TiN(111) capped by 1 ML O in the next-layer N positions, with one in three O bearing H, bis(ethylbenzene)molybdenum adsorbed, 1.62 nm² surface unit cell / optB88-vdW//r2SCAN+rVV10 (remark: not checked against measurements) / non-dissociative adsorption energy (negative if bound): -1.51 eV
clean copper (111) surface, reaction Ru(EtCp)2 → Ru(EtCp)* + EtCp* (Ru(EtCp)2 = bis(ethylcyclopentadienyl)ruthenium) at a full inhibitor layer of 1,3-diisopropylimidazol-2-ylidene (bound by IiPr → IiPr*; 1.3 per nm²), 1.48 nm² surface unit cell / rev-vdW-DF2//r2SCAN+rVV10 (remark: not checked against measurements) / saddle-point energy relative to the isolated reactants: 2.48 eV / activation barrier from the adsorbed state: 3.16 eV / reaction energy before product desorption, relative to the separated reactants: 2.00 eV
α-cristobalite SiO2(101) surface with 4.9 Si-H groups per nm², (cyclopentadienyl)tris(dimethylamido)hafnium adsorbed, 1.63 nm² supercell, gas pressure 10 Pa / transition-state theory on ωB97M-V//r2SCAN+rVV10 (remark: not checked against measurements) / log10 of the equilibrium fractional coverage by the intact molecule at 250 °C, ignoring reactions: -8.7
hydroxylated m-HfO2(-111) (2.3 terminal OH/nm², 2.3 bridging OH/nm²), reaction O-H* + Hf(NMe2)4 → O-Hf(NMe2)3* + HNMe2 (Hf(NMe2)4 = tetrakis(dimethylamido)hafnium) at a full inhibitor layer of aniline (bound by aniline + OH* → C6H6N* + H2O; 4.6 per nm²), less one molecule per cell,, 1.31 nm² surface unit cell / rev-vdW-DF2//r2SCAN+rVV10 (remark: not checked against measurements) / overall reaction energy, separated reactants to separated products: 1.59 eV